substitutional Ta atom in the top layer of Ru(10-11)
functional: rev-vdW-DF2
height of Ta relative to the top atomic plane of the clean surface: 0.14 Å
shift of Ta from its lattice site: 0.16 Å
shortest d(Ta–Ru): 2.62 Å
Bader charge on Ta: 1.04 e
maximum host-atom displacement: 0.03 Å